Simulation summary

formula	system	method	mean length of its Al-Al bonds to the surface (before the kick) [Å]	mean length of its Al-H bonds to the surface (before the kick) [Å]	Al-H bond length within the group (before the kick) [Å]	total Bader charge of the group (before the kick) [e]	Bader charge of the kicked Al (before the kick) [e]	mean Bader charge of the Al bonded to it (before the kick) [e]
clean Al(111) surface after addition of 7.3 H/nm²	recoil ejection of AlH from the surface, AlH pushed outward along the surface normal as a whole, 2 Al-Al and 3 Al-H bonds to the substrate, Al 1.58 Å under the highest atom, 0.83 nm² surface cell, 0 K	r2SCAN	3.02	1.66	1.58	1.48	2.17	0.62